Computed values

an O vacancy near the interface of amorphous Al2O3 on amorphous SiO2, 4.7 Å into the amorphous SiO2 from interface 1, at a site bonded to 2 Si
functional: HISS
remark: one site in one model; a metastable level in HSE06; the carrier is trapped on other atoms nearby; its rebonding leaves an atom further out short of a bond; the same calculation in HSE06 missed its lab check
transition level above valence band of amorphous Al2O3 (+1/0): 2.00 eV